Computed values

At the HLE17 level, a neutral native Br interstitial (Br_i) in Fr4ClBr3 (No. 221) (periodic cell with 32 atoms) shows a net spin moment of the cell of 0.988 μB and a largest spin moment on one atom of 0.353 μB.